First-principles data

When Ni_La in hexagonal lanthanum oxide (minimum-energy configuration at every charge state) is calculated with DD-r2SCAN (remark: not checked against measurements), the (0/-1) defect level above the top of the valence band is 2.02 eV, the pressure coefficient of the energy separation from the VBM up to the (0/-1) level is 6 meV/GPa and the pressure coefficient of the energy separation from the (0/-1) level up to the CBM is -3 meV/GPa.
When the band of the Si-O stretch of OH bonded to Mo and Si (mixed with the motion of the slab's own bonds; one mode per cell) at the reacting site before the step O-H* + O-MoCl4* → (O)2MoCl3* + HCl (earlier: MoCl5 binds at O-H and loses Cl as HCl) on amorphous SiO2 with a surface OH density of 4.1 nm⁻² (1.5 nm² surface cell) is calculated with r2SCAN+rVV10 (remark: one small patch, and a learned potential made the glass), the mean length of the bonds involved in the stretch is 1.666 Å and the axial component of the bond's Cartesian interatomic force constant is 19.4 eV/Å².
When gaseous InMe2(Me-amd) (name: (N,N'-dimethylacetamidinato)dimethylindium) is calculated with ωB97M-V//ωB97X-D3(BJ) (remark: the ion is at best metastable), the In 5p component of the MO hosting the attached electron after anion rearrangement is 49 %, the In 5s component of the MO hosting the attached electron after anion rearrangement is 22 %, the C 2p component of the MO hosting the attached electron after anion rearrangement is 11 %, the H 1s component of the MO hosting the attached electron after anion rearrangement is 5 %, the fraction of the rearranged anion's excess-electron orbital lying outside the occupied free-atom shells is 7 % and the RMS radius of the excess-electron orbital in the rearranged anion is 2.2 Å.
We ran LAK on r2SCAN geometries on an O atom (bonded to 1 In, 1 Ga and 1 Zn; 3.52 Å from the defect) at an O vacancy holding two H (charge 0; as two H on metals; the missing O was bonded to 2 In, 1 Ga and 1 Zn; nearest metals Ga at 1.8 Å, In at 2.2 Å, In at 2.3 Å, Zn at 2.3 Å and In at 3.6 Å) in amorphous InGaZnO4 (cooled at 270 K/ps) (remark: such values missed their lab check; a learned potential made the glass) and found that its ¹⁷O quadrupole coupling C_Q (eQV_zz/h) is -5.05 MHz.
We ran r2SCAN+rVV10 on vacancy-compensated layered hexagonal Al0.75Sc0.25N (buckling fixed at zero, 12.5 cation% Zn, 4.17% of N sites vacant) (zero pressure, one Al30Sc12Zn6N46 SQS) and found that its ECN(N) is 4.4 and its average first-shell bond length of N is 1.993 Å.
When gaseous HfMe(NMe2) (name: (dimethylamido)(methyl)hafnium) is calculated with ωB97M-V without VV10//ωB97X-D3(BJ) (remark: the spin-orbit correction may lower a closed shell slightly too much), the dipole moment is 1.66 D.
We ran ωB97M(2)//PBE0-D3(BJ) on the gas-phase reaction YCp2(NCO) → YCp2 + NCO (remark: not checked against measurements) and found that its reaction enthalpy for bond cleavage at 298 K is 530.4 kJ/mol.
When the reaction SiClF2* → SiF2* + Cl* on Si-terminated C49-TiSi2(021) (axes a < c < b) is calculated with harmonic transition-state theory on rev-vdW-DF2 (remark: this method missed its lab check on barriers; no saddle was found on the path), the log10 of the forward rate constant in s⁻¹ at 200 °C is 9.4, the log10 of the forward rate constant in s⁻¹ at 300 °C is 10.1, the log10 of the forward rate constant in s⁻¹ at 400 °C is 10.7 and the log10(k_rev/s⁻¹) at 300 °C, per site at unit coverages is 6.3.
We ran PBE0-D3(BJ)/SMD//B3LYP-D4 with no outer waters on the aqueous conversion of [Fe(C2H4NO2)(H2O)4]⁺ (octahedral, quintet, ligand bound by 1 amine N and 1 carboxyl O) to [Fe(C2H4NO2)(H2O)3]⁺ (trigonal bipyramidal, quintet, ligand bound by 1 amine N and 1 carboxyl O) (balanced by liquid water; ligand, in any protonation state: glycinate) (remark: not checked against measurements) and found that its standard Gibbs free energy change at 25 °C is 9.7 kJ/mol.
We ran RPBE on interfacial Ag at coincident Cu(001)/TiN(001) (1 solute per 0.83 nm², 13:9 surface unit cell match, twist angle 33.7°, TiN strain 1.5% and 1.5%) (remark: the same calculation in r2SCAN missed its lab check; an idealized interface, with no sites tried inside the TiN) and found that its Rice-Wang change in work of separation per solute atom, solute on the TiN fracture surface (negative if embrittling) is 1.28 eV.
When Janus MoSSe (S-Mo-Se from bottom to top) on monolayer WSe2 with AbA CaC stacking (bottom-up stacking notation, uppercase anions, strained into a commensurate 1×1 cell) is calculated with DFT-LDA (remark: not checked against measurements), the computed E_gap is 0.75 eV.
We ran ωB97M-V/SMD//B3LYP-D4 on the third intermediate in the aqueous cleavage of the Si-N bond of Si(NHSiH3)(NH2)2-NH2 (a cluster model of silicon nitride) by water (3 further explicit waters, in pure water, associative path; at this point: adduct) and found that its Si-N Wiberg bond order (bond to the leaving group) is 0.39, its q_IAO(central Si) is 1.72 e, its IAO charge q(N) of the leaving atom is -0.76 e and its Wiberg bond index of the newly formed Si–O bond is 0.86.